DFT results

tetragonal CuCmOS (space group P4/nmm, #129) by r2SCAN => electron eff. mass (ab plane) 0.28 m_0, electron effective mass along c 0.43 m_0
triclinic C2H5KN3O4PS (space group P-1, #2) by r2SCAN+rVV10 => m_e* at 12° from b 2.1 m_0, electron effective mass m_e* at 13° to [1−11] 11 m_0, effective mass of conduction electrons along a direction inclined 25° to the reciprocal lattice vector a* 16 m_0
triclinic C24H22O4 (space group P-1, #2) by r2SCAN+rVV10 => effective mass of electrons (17° from the normal to the a–c plane) 1.7 m_0, electron mass 12° off the c-axis 5.1 m_0, effective mass of conduction electrons along a direction inclined 8° to the reciprocal lattice vector a* 20 m_0
K3MnSc2S6 (space group C2/m) by r2SCAN => a-axis electron effective mass 14 m_0, electron effective mass along b 38 m_0
orthorhombic O3 Pb1 S2 (space group Pbca, #61) by r2SCAN+rVV10 => electron effective mass along c 1.0 m_0, a-axis electron effective mass 1.2 m_0, electron effective mass along b 2.6 m_0
triclinic C15H10BF2N3O2 (space group P-1, #2) by r2SCAN+rVV10 => electron effective mass m_e* at 19° to [110] 2.1 m_0, electron effective mass m_e* at 17° to [1−11] 6.2 m_0, electron effective mass m_e* at 10° to [10−1] 16 m_0
orthorhombic Ba4 Br10 Pb1 (space group Immm, #71) by r2SCAN+rVV10 => a-axis electron effective mass 0.70 m_0, electron effective mass along b 1.2 m_0
CsRb2WCl8 (space group P-1) by r2SCAN+U+rVV10 => m_e* at 3° from b 1.6 m_0, effective mass of conduction electrons along a direction inclined 5° to the reciprocal lattice vector a* 11 m_0
RbKMnS3 (space group P-1) by r2SCAN+rVV10 => effective mass of electrons at an angle of 6° to the normal of the ab plane 1.8 m_0, effective electron mass at 13° to the a direction 3.8 m_0, effective mass of electrons (14° from the normal to the a–c plane) 7.0 m_0
rhombohedral Na1 O14 S2 V3 (space group R32, #155) by r2SCAN => electron eff. mass (ab plane) 5.8 m_0, electron effective mass along c 12 m_0
rhombohedral Hf1 Ni2 O6 Sn1 (space group R3, #146) by r2SCAN+U => electron eff. mass (ab plane) 0.40 m_0, electron effective mass along c 0.44 m_0
tetragonal Cs2 O9 V4 (space group I-42d, #122) by r2SCAN+U => electron eff. mass (ab plane) 29 m_0
triclinic C6H18N8O6S2 (space group P-1, #2) by r2SCAN+rVV10 => effective mass of electrons (16° from the normal to the a–c plane) 1.5 m_0, electron mass 14° off the c-axis 2.4 m_0, effective electron mass at 9° to the a direction 4.9 m_0
anti-Ruddlesden–Popper Ca4Bi2O by r2SCAN+rVV10 => electron eff. mass (ab plane) 0.19 m_0, electron effective mass along c 1.1 m_0
tetragonal Au2 Ba1 Te2 (space group I41/amd, #141) by r2SCAN+rVV10 => electron eff. mass (ab plane) 0.43 m_0, electron effective mass along c 0.21 m_0
monoclinic Ag1 S3 Sr1 Y1 (space group P21/m, #11) by r2SCAN => electron effective mass along b 0.35 m_0, effective electron mass at 4° to the a direction 0.39 m_0, effective mass of electrons at an angle of 4° to the normal of the ab plane 2.2 m_0
monoclinic Ce1 Na1 S4 Sr2 (space group P2/m, #10) by r2SCAN+rVV10 => m_e* along [101] 0.40 m_0, electron effective mass along b 0.45 m_0, m_e* along [10−1] 3.2 m_0
triclinic Ca1 O10 Rb2 Si4 (space group P-1, #2) by r2SCAN => m_e* at 19° from b 0.48 m_0, electron effective mass m_e* at 29° to [10−1] 0.50 m_0, electron effective mass m_e* at 14° to [101] 0.54 m_0
triclinic Ag2 Cl8 Mo1 Tl1 (space group P-1, #2) by r2SCAN+U+rVV10 => electron mass 11° off the c-axis 1.7 m_0, electron effective mass m_e* at 24° to [1−10] 1.9 m_0, electron effective mass m_e* at 4° to [110] 5.3 m_0
orthorhombic Cu1 S2 Sr1 Te1 Y1 (space group Cmcm, #63) by r2SCAN+rVV10 => a-axis electron effective mass 0.36 m_0, electron effective mass along c 1.1 m_0, electron effective mass along b 2.2 m_0
monoclinic Al2 Ga1 In1 O6 (space group C2/c, #15) by r2SCAN => conduction-band effective mass normal to the (001) plane 0.34 m_0, electron effective mass along b 0.36 m_0, a-axis electron effective mass 0.38 m_0
monoclinic O4 Pm1 Rb2 Tb1 (space group P2/m, #10) by r2SCAN => electron effective mass m_e* at 3° to [10−1] 0.52 m_0, electron effective mass m_e* at 3° to [101] 0.69 m_0, electron effective mass along b 0.70 m_0
La2MoSiO8 (space group P21/c) by r2SCAN => electron effective mass along c 12 m_0, electron effective mass along b 15 m_0
rhombohedral Ba1 O24 P6 Sn4 (space group R-3, #148) by r2SCAN => electron eff. mass (ab plane) 0.59 m_0, electron effective mass along c 0.51 m_0
tetragonal Hg1 I1 K1 (space group P4/nmm, #129) by r2SCAN+rVV10 => electron eff. mass (ab plane) 0.28 m_0, electron effective mass along c 1.0 m_0
MnNp2Cl8 (space group C2/m) by r2SCAN+U+rVV10 => electron effective mass along b 13 m_0
monoclinic Bi1 O9 P3 (space group P21/c, #14) by r2SCAN => a-axis electron effective mass 0.95 m_0, electron effective mass along b 4.1 m_0, conduction-band effective mass normal to the (001) plane 9.5 m_0
triclinic H9 N1 Si3 (space group P-1, #2) by r2SCAN+rVV10 => electron effective mass m_e* at 7° to [011] 0.66 m_0, electron effective mass m_e* at 11° to [1−11] 0.69 m_0, effective mass of conduction electrons along a direction inclined 16° to the reciprocal lattice vector a* 0.81 m_0
orthorhombic Cs1 Hg1 Se3 Y1 (space group Cmcm, #63) by r2SCAN+rVV10 => electron effective mass along c 0.24 m_0, a-axis electron effective mass 0.25 m_0, electron effective mass along b 0.49 m_0
monoclinic La2 O6 Rh1 Y1 (space group P21/c, #14) by r2SCAN => effective mass of electrons at an angle of 3° to the normal of the ab plane 0.69 m_0, conduction-band effective mass normal to that direction 2.0 m_0
rhombohedral Na1 O8 S2 V1 (space group R-3, #148) by r2SCAN+U => electron eff. mass (ab plane) 12 m_0
triclinic Br6 Cs1 Cu1 I1 (space group P1, #1) by r2SCAN+rVV10 => effective mass of electrons at an angle of 10° to the normal of the ab plane 16 m_0, electron effective mass m_e* at 11° to [110] 31 m_0